DFT-PBEsol predicts that GaIn<sub>3</sub>N<sub>4</sub> (space group Pm, monoclinic) (+3.6% shear strain between [010] and [100]) has a lowest optical phonon at the zone centre (negative if imaginary) of 84.03 cm⁻¹.
DFT-PBE gives wurtzite aluminum monophosphide a bulk modulus of 83 GPa. In the lab, AlP (F-43m) shows a bulk modulus of 95 GPa.
DFT-PBEsol gives NiY<sub>2</sub>O<sub>4</sub> (space group I4/mmm, tetragonal) a formation energy of -2.8 eV/atom.
PET-OMat-S (machine-learned potential) predicts that a two-dimensional crystal of W<sub>3</sub>Se<sub>5</sub>S (+2% biaxial strain in its plane) has an energy relative to the unstrained cell of 10.81 meV/atom and a mean in-plane stress, positive in tension of 2.657 N/m.
PET-MAD-S 1.6 (machine-learned potential) predicts that a sheet of C (+1.5% uniaxial strain along a shortest lattice vector) (remark: without LO-TO splitting) has a highest zone-center phonon frequency of 1362 cm-1.
DFT-PBE predicts that Nb5N6 (space group P63/mcm) (-2.4% biaxial strain in the (10-10) plane, other dimensions held) has a density of states within about 0.4 eV of the Fermi level of 0.279 states/eV per atom and a mean in-plane stress, positive in tension of -17.55 GPa.
PET-MAD-S 1.6 (machine-learned potential) predicts that ZrW2 (space group Fd-3m) (+2.4% uniaxial strain along [111], other dimensions held) has an energy relative to the unstrained cell of 10.61 meV/atom and a uniaxial stress, positive in tension of 7.556 GPa.
SCAN predicts that PbFCl (space group P6<sub>3</sub>/mmc, hexagonal) (remark: doubtful) has a mean electron effective mass of 0.42 m_e.